Formula  Symmetry  System  observed  Method  Remark  Result
CaF2  Fm-3m  on the lattice of CdF2  unstrained CaF2 (fluorite, Fm-3m): band gap = 12.0 eV  PBE  -  calculated energy band gap 7.2 eV
As$_{2}$B$_{4}$NP  R3m  -  -  PET-MAD-S 1.6 (machine-learned potential)  without LO-TO splitting  highest optical phonon frequency at Γ 1002 cm^-1
B$_{3}$NP$_{2}$  Imm2  +2% equibiaxial strain in (100)  -  PBEsol  -  lowest zone-center optical phonon frequency (negative if imaginary) 290.6 cm^-1
Bi4As  I4/mmm  -  -  MACE-MPA-0 (machine-learned potential)  doubtful: it relaxed to a cell whose proportions differ from the given one's by over 8%  atomic volume 29 Å³/atom
NbPt2Se6  P-3m1  +5.4% shear strain between [1-100] and [0001]  -  optB88-vdW  -  calculated energy band gap 0.0 eV
In$_{2}$LiPt  Fm$\bar{3}$m  -  -  PET-OMAD-S (machine-learned potential)  -  lowest zone-center optical phonon frequency (negative if imaginary) 113.8 cm^-1
AgCuInPd  P3m1  -  -  PBEsol  -  ρ$_{0λ}$ along c 11.98 10⁻¹⁶ Ω m²
WTe$_{2}$ (tungsten(IV) telluride)  -  two-dimensional crystal  -  PBEsol  -  ΔH$_{f}$ -0.1 eV per atom
BaIn$_{2}$  P4/nmm  -3% [110] uniaxial strain  -  PBEsol  -  uniaxial stress (tension positive) -1.334 GPa
γ′-Co$_{3}$Ta  -  -0.75% equibiaxial strain in (110)  unstrained Co3Ta (α, Cu3Au type, Pm-3m): density = 12.25 g/cm³ (X-ray density, metastable phase, X-ray diffraction)  PBEsol  -  theoretical density 12.90 g/cm3; nearest-neighbor distance averaged over all atoms 2.524 Å; minimum first-shell coordination distance d$_{min}$ of Ta 2.524 Å; first-shell Ta bond distance (max.) 2.556 Å; perpendicular strain ε$_{⊥}$ along the (110) normal 0.493 %
orthorhombic dibarium silicate  -  -  -  HSE06@PBE  -  calculated energy band gap 6.6 eV
Sr3Ti2SnO9  P4/mmm  -0.8% uniaxial strain along [001]  -  PBEsol  -  calculated lowest direct band-gap energy E$_{dir}$ 2.238 eV
D022 tantalum trialuminide  -  -  -  PBE+SOC  -  density of states N(E) averaged over approximately E$_{F}$ ± 0.2 eV 0.149 states/eV per atom
Ta$_{2}$C (ditantalum carbide)  Pbcn  at the lattice parameters of Mo$_{2}$C  -  PBEsol  -  density of states N(E) averaged over approximately E$_{F}$ ± 0.4 eV 0.336 states/eV per atom
In$_{4}$SSe$_{3}$  P3m1  -  -  MACE-MPA-0+D3(BJ) (machine-learned potential)  -  Voigt–Reuss–Hill shear modulus 14.77 GPa; isotropic Young's modulus in the Voigt–Reuss–Hill (VRH) scheme 37.45 GPa; stiffness matrix element C11 69.21 GPa; stiffness matrix element C12 27.27 GPa; stiffness matrix element C13 9.34 GPa; stiffness matrix element C33 34.09 GPa
HfTiO4  P2/c  +1.6% biaxial strain in the (001) plane, other dimensions held  -  PET-OMat-S (machine-learned potential)  -  E(ε) − E(0) 7.991 meV atom⁻¹; mean in-plane stress (negative in compression) 6.837 GPa